Calculated properties

Zr4N3 in Cmmm (biaxial ε∥ = -1.2%, (001) plane) was studied in r2SCAN, where its distance from nitrogen to the furthest atom in its first coordination sphere equals 2.296 Å and its strain along the (001) plane normal equals 0.894 %.
C6N4 in P21/c (under 2 GPa pressure) was studied in HSE06+D3, where its distance from nitrogen to the furthest atom in its first coordination sphere equals 1.152 Å and its (V − V0)/V0 equals -13.41 %.
C11H7N in P21 (under 3 GPa pressure) was studied in HSE06+D3, where its distance from nitrogen to the furthest atom in its first coordination sphere equals 1.156 Å and its (V − V0)/V0 equals -15.89 %.
Within HSE06+D3, C4H4N2O3 in P-1 (under 6 GPa pressure) is found to have a distance from nitrogen to the furthest atom in its first coordination sphere of 1.039 Å and a (V − V0)/V0 of -16.22 %.
Within HSE06+D3, C10H6Cl2N2S2 in P-1 is found to have a distance from nitrogen to the furthest atom in its first coordination sphere of 1.376 Å.
ordered Hf0.5Zr0.5N in C2/m (biaxial ε∥ = -1%, (001) plane) was studied in r2SCAN, where its distance from nitrogen to the furthest atom in its first coordination sphere equals 2.330 Å and its strain along the (001) plane normal equals 0.786 %.
ordered YGa0.5Al0.5N2 in C2/m (under uniaxial strain of -1% in the [010] direction) was studied in HSE06, where its distance from nitrogen to the furthest atom in its first coordination sphere equals 2.367 Å and its average lateral strain equals 0.406 %.
C3H3BrN2O3 in P21/m (biaxial ε∥ = -1%, (001) plane) was studied in HSE06+D3, where its distance from nitrogen to the furthest atom in its first coordination sphere equals 1.378 Å and its strain along the (001) plane normal equals 0.450 %.